{"compound": "a-InGaZnO4 (cooling rate 3 K/ps)", "system": "O atom (bonded to 1 In, 1 Ga and 1 Zn; to 2 Ga and 1 Zn without the defect; 3.03 Å from the defect) at an O vacancy (charge 0; the missing O was bonded to 1 In, 1 Ga and 1 Zn; nearest metals In at 1.7 Å, Zn at 2.0 Å, Ga at 2.1 Å, Zn at 2.8 Å and Ga at 3.1 Å)", "method": "DFT-r2SCAN", "remark": "such values missed their lab check; a learned potential made the glass; it may ionize in a larger cell", "¹⁷O quadrupole coupling constant (C_Q) [MHz]": 5.49, "electric field gradient asymmetry parameter": 0.38}